Simulation summary

* amorphous In-Zn oxide (In:Zn = 1:1), O atom (bonded to 2 In and 1 Zn; to 3 In without the defect; 1.48 Å from the defect) at interstitial H (charge -1; as a hydroxyl; nearest metals Zn at 2.5 Å, In at 2.6 Å, In at 2.7 Å, Zn at 2.8 Å and In at 2.8 Å): r²SCAN (remark: such values missed their lab check; a learned potential made the glass; it may ionize in a larger cell; metals trap two of the electrons, and in HSE06 such forms are almost never as stable as charge +1; includes a lasting rearrangement of the glass) C_Q (e²qQ/h) of ¹⁷O 3.70 MHz, asymmetry η_Q of the quadrupole coupling tensor 0.35
* a-InGaZnO (In:Ga:Zn = 2:3:1), O atom (bonded to 3 Ga at 1.87 to 1.99 Å), undefected host, quenched structure no. 2: r2SCAN with semicore states (remark: such values missed their lab check; a learned potential made the glass) C_Q (e²qQ/h) of ¹⁷O 5.61 MHz
* amorphous InGaZnO4 of low density (5.24 g/cm³), O atom (bonded to 2 In and 1 Zn; 3.41 Å from the defect) at an O vacancy holding one H (charge -1; as H on metal; the missing O was bonded to 1 In, 1 Ga and 1 Zn; nearest metals In at 1.5 Å, Ga at 1.7 Å, Zn at 1.9 Å, Zn at 3.4 Å and Zn at 3.4 Å): HSE06 on r2SCAN geometries (remark: such values missed their lab check; a learned potential made the glass; metals trap two of the electrons, and in HSE06 such forms are almost never as stable as charge +1) C_Q (e²qQ/h) of ¹⁷O 5.08 MHz
* a-InGaZnO (In:Ga:Zn = 1:1:2), O atom (bonded to 2 In, 1 Ga and 1 Zn; 3.37 Å from the defect) at interstitial H (charge -1; as a hydroxyl; nearest metals Zn at 2.3 Å, Zn at 2.3 Å, Ga at 2.5 Å, Ga at 2.8 Å and In at 3.0 Å): r²SCAN (remark: such values missed their lab check; a learned potential made the glass; metals trap two of the electrons, and in HSE06 such forms are almost never as stable as charge +1) C_Q (e²qQ/h) of ¹⁷O 2.33 MHz, asymmetry η_Q of the quadrupole coupling tensor 0.46
* In-Ga-O in the amorphous phase (In:Ga at. ratio 1:2), O atom (bonded to 3 Ga; 1.76 Å from the defect) at interstitial H (charge -1; as a hydroxyl; nearest metals Ga at 2.5 Å, In at 2.6 Å, Ga at 2.7 Å, In at 2.7 Å and In at 3.5 Å): LAK on r2SCAN geometries (remark: such values missed their lab check; a learned potential made the glass; metals trap two of the electrons, and in HSE06 such forms are almost never as stable as charge +1; includes a lasting rearrangement of the glass) C_Q (e²qQ/h) of ¹⁷O -3.74 MHz
* amorphous In-Ga-Zn oxide (In:Ga:Zn = 1:2:1), O atom (bonded to 1 In, 1 Ga and 1 Zn; 2.55 Å from the defect) at an O vacancy holding one H (charge -1; as H on metal; the missing O was bonded to 3 Ga; nearest metals In at 1.6 Å, Zn at 1.7 Å, In at 2.6 Å, Ga at 2.7 Å and Zn at 3.9 Å): HSE06 on r2SCAN geometries (remark: such values missed their lab check; a learned potential made the glass; metals trap two of the electrons, and in HSE06 such forms are almost never as stable as charge +1; the sign means little, as η is near 1) C_Q (e²qQ/h) of ¹⁷O 5.37 MHz
* In-Ga-O in the amorphous phase (In:Ga at. ratio 3:1), O atom (bonded to 3 In; to 4 In without the defect; 2.05 Å from the defect) at an O vacancy (charge 0; the missing O was bonded to 4 In; nearest metals In at 1.8 Å, In at 2.2 Å, In at 2.3 Å, In at 2.4 Å and Ga at 3.6 Å): r²SCAN (remark: such values missed their lab check; a learned potential made the glass; the sign means little, as η is near 1) C_Q (e²qQ/h) of ¹⁷O -3.92 MHz, asymmetry η_Q of the quadrupole coupling tensor 0.91
* In-Zn-O in the amorphous phase (In:Zn at. ratio 1:3), O atom (bonded to 3 In and 1 Zn; to 3 In and 2 Zn without the defect; 2.66 Å from the defect) at an O vacancy holding one H (charge +1; as H on metal; the missing O was bonded to 3 In and 1 Zn; nearest metals Zn at 2.0 Å, In at 2.1 Å, In at 2.2 Å, In at 2.7 Å and Zn at 2.8 Å): LAK on r2SCAN geometries (remark: such values missed their lab check; a learned potential made the glass) C_Q (e²qQ/h) of ¹⁷O 5.24 MHz
* In-Zn-O in the amorphous phase (In:Zn at. ratio 1:2), O atom (bonded to 2 In and 3 Zn; 3.35 Å from the defect) at an O vacancy (charge +2; the missing O was bonded to 3 In and 2 Zn; nearest metals Zn at 2.2 Å, In at 2.4 Å, In at 2.4 Å, Zn at 2.4 Å and In at 2.6 Å): LAK on r2SCAN geometries (remark: such values missed their lab check; a learned potential made the glass) C_Q (e²qQ/h) of ¹⁷O 1.97 MHz
* a-InGaZnO (In:Ga:Zn = 5:1:3), O atom (bonded to 1 In, 1 Ga and 1 Zn; 3.22 Å from the defect) at an O vacancy (charge +2; the missing O was bonded to 2 In, 1 Ga and 1 Zn; nearest metals In at 2.3 Å, In at 2.3 Å, Zn at 2.5 Å, Ga at 2.9 Å and In at 3.3 Å): r²SCAN (remark: such values missed their lab check; a learned potential made the glass; the structure isn't a minimum in HSE06; includes a lasting rearrangement of the glass) C_Q (e²qQ/h) of ¹⁷O 5.58 MHz, asymmetry η_Q of the quadrupole coupling tensor 0.73
* a-InGaZnO (In:Ga:Zn = 3:1:2), O atom (bonded to 3 In and 1 Zn; 3.50 Å from the defect) at interstitial H (charge -1; as H on metal; nearest metals Zn at 1.7 Å, In at 2.0 Å, Ga at 2.9 Å, Zn at 2.9 Å and Zn at 3.2 Å): r²SCAN (remark: such values missed their lab check; a learned potential made the glass; usually not the lowest form at this charge; the sign means little, as η is near 1) C_Q (e²qQ/h) of ¹⁷O 1.76 MHz, asymmetry η_Q of the quadrupole coupling tensor 0.93
* a-InGaZnO (In:Ga:Zn = 2:1:3), O atom (bonded to 1 In and 3 Zn; 3.43 Å from the defect) at interstitial H (charge -1; as H on metal; nearest metals In at 1.7 Å, Ga at 2.6 Å, Zn at 2.7 Å, Ga at 2.8 Å and Zn at 3.1 Å): LAK on r2SCAN geometries (remark: such values missed their lab check; a learned potential made the glass; usually not the lowest form at this charge; includes a lasting rearrangement of the glass; the sign means little, as η is near 1) C_Q (e²qQ/h) of ¹⁷O 1.54 MHz
* amorphous In-Ga oxide (In:Ga = 1:5), O atom (bonded to 3 Ga; 3.55 Å from the defect) at interstitial H (charge -1; as a hydroxyl; nearest metals Ga at 2.5 Å, Ga at 2.5 Å, Ga at 2.7 Å, Ga at 3.0 Å and Ga at 3.1 Å): r²SCAN (remark: such values missed their lab check; a learned potential made the glass; metals trap two of the electrons, and in HSE06 such forms are almost never as stable as charge +1; includes a lasting rearrangement of the glass) C_Q (e²qQ/h) of ¹⁷O 6.68 MHz, asymmetry η_Q of the quadrupole coupling tensor 0.10
* amorphous In-Ga-Zn oxide (In:Ga:Zn = 3:2:1), O atom (bonded to 3 In and 1 Ga; 3.30 Å from the defect) at an O vacancy (charge 0; the missing O was bonded to 2 In and 2 Ga; nearest metals In at 1.9 Å, Ga at 2.2 Å, In at 2.3 Å, Ga at 2.4 Å and In at 2.9 Å): HSE06 on r2SCAN geometries (remark: such values missed their lab check; a learned potential made the glass) C_Q (e²qQ/h) of ¹⁷O 2.14 MHz
* a-InGaZnO (In:Ga:Zn = 2:1:1), O atom (bonded to 3 In at 2.02 to 2.16 Å), undefected host, quenched structure no. 4: LAK on r2SCAN geometries (remark: such values missed their lab check; a learned potential made the glass) C_Q (e²qQ/h) of ¹⁷O 3.93 MHz
* a-InGaZnO (In:Ga:Zn = 10:1:1), O atom (bonded to 4 In; 3.24 Å from the defect) at an O vacancy holding one H (charge -1; as H on metal; the missing O was bonded to 4 In; nearest metals In at 2.2 Å, In at 2.2 Å, In at 2.2 Å, In at 2.3 Å and In at 3.6 Å): r²SCAN (remark: such values missed their lab check; a learned potential made the glass; it may ionize in a larger cell; metals trap two of the electrons, and in HSE06 such forms are almost never as stable as charge +1) C_Q (e²qQ/h) of ¹⁷O -0.63 MHz, asymmetry η_Q of the quadrupole coupling tensor 0.79
* a-InGaZnO (In:Ga:Zn = 4:2:3), O atom (bonded to 2 In, 1 Ga and 1 Zn; 2.50 Å from the defect) at an O vacancy holding one H (charge -1; as H on metal; the missing O was bonded to 3 In and 1 Zn; nearest metals In at 2.2 Å, In at 2.2 Å, Zn at 2.3 Å, In at 2.3 Å and Ga at 3.2 Å): LAK on r2SCAN geometries (remark: such values missed their lab check; a learned potential made the glass; it may ionize in a larger cell; metals trap two of the electrons, and in HSE06 such forms are almost never as stable as charge +1) C_Q (e²qQ/h) of ¹⁷O -2.44 MHz
* amorphous In-Ga-Zn oxide (In:Ga:Zn = 2:2:1), O atom (bonded to 1 In and 2 Ga at 1.79 to 2.20 Å), defect-free, quenched sample 1: HSE06 on r2SCAN geometries (remark: such values missed their lab check; a learned potential made the glass) C_Q (e²qQ/h) of ¹⁷O 5.21 MHz
* a-InGaZnO (In:Ga:Zn = 4:1:1), O atom (bonded to 2 In and 1 Ga; 3.95 Å from the defect) at an O vacancy holding one H (charge -1; as H on metal; the missing O was bonded to 3 In and 1 Ga; nearest metals In at 1.6 Å, In at 1.7 Å, In at 2.5 Å, In at 3.3 Å and In at 3.4 Å): LAK on r2SCAN geometries (remark: such values missed their lab check; a learned potential made the glass; it may ionize in a larger cell; metals trap two of the electrons, and in HSE06 such forms are almost never as stable as charge +1) C_Q (e²qQ/h) of ¹⁷O 3.98 MHz
* In-Ga-O in the amorphous phase (In:Ga at. ratio 1:1), O atom (bonded to 2 In and 1 Ga at 1.84 to 2.19 Å), undefected host, quenched structure no. 1: HSE06 on r2SCAN geometries (remark: such values missed their lab check; a learned potential made the glass) C_Q (e²qQ/h) of ¹⁷O 3.96 MHz
* a-InGaZnO (In:Ga:Zn = 1:3:2), O atom (bonded to 2 Ga and 1 Zn; 2.66 Å from the defect) at an O vacancy holding one H (charge +1; as H on metal; the missing O was bonded to 2 In, 1 Ga and 1 Zn; nearest metals In at 2.1 Å, In at 2.2 Å, Ga at 2.2 Å, Zn at 2.6 Å and Zn at 3.6 Å): r²SCAN (remark: such values missed their lab check; a learned potential made the glass) C_Q (e²qQ/h) of ¹⁷O -2.98 MHz, asymmetry η_Q of the quadrupole coupling tensor 0.57
* amorphous In2O3, O atom (bonded to 4 In at 2.10 to 2.30 Å), undefected host, quenched structure no. 1: LAK on r2SCAN geometries (remark: such values missed their lab check; a learned potential made the glass) C_Q (e²qQ/h) of ¹⁷O 3.02 MHz
* a-InGaZnO (In:Ga:Zn = 2:1:2), O atom (bonded to 1 In, 1 Ga and 1 Zn; to 2 In, 1 Ga and 1 Zn without the defect; 3.06 Å from the defect) at an O vacancy (charge +2; the missing O was bonded to 2 In, 1 Ga and 1 Zn; nearest metals Zn at 2.0 Å, Ga at 2.4 Å, In at 2.4 Å, In at 2.4 Å and Zn at 3.2 Å): HSE06 on r2SCAN geometries (remark: such values missed their lab check; a learned potential made the glass; includes a lasting rearrangement of the glass) C_Q (e²qQ/h) of ¹⁷O 2.70 MHz
* In-Ga-O in the amorphous phase (In:Ga at. ratio 2:1), O atom (bonded to 3 In; 3.15 Å from the defect) at an O vacancy (charge 0; the missing O was bonded to 2 In and 1 Ga; nearest metals In at 1.7 Å, In at 1.7 Å, Ga at 2.6 Å, Ga at 3.1 Å and Ga at 3.3 Å): r²SCAN (remark: such values missed their lab check; a learned potential made the glass; it may ionize in a larger cell) C_Q (e²qQ/h) of ¹⁷O 3.81 MHz, asymmetry η_Q of the quadrupole coupling tensor 0.48